Al4 As1 Sb3 (P4̄3m), hydrogen-for-antimony substitution (HSb), ordered phase of the alloy by hybrid DFT (HSE06) → distance from the H atom to its nearest neighbour, Al (charge +2) 1.89 Å, displacement of the H atom from the lattice site (charge +2) 1.20 Å, distance from the H atom to its nearest neighbour, Al (charge 0) 1.85 Å, displacement of the H atom from the lattice site (charge 0) 1.41 Å, distance from the H atom to its nearest neighbour, Al (charge -2) 1.75 Å, displacement of the H atom from the lattice site (charge -2) 1.71 Å
indium aluminum arsenide InAl₃As₄ (P4̄3m), hydrogen-for-arsenic substitution (HAs), ordered phase of the alloy by hybrid DFT (HSE06) → distance from the H atom to its nearest neighbour, Al (charge -2) 1.56 Å, displacement of the H atom from the lattice site (charge -2) 1.14 Å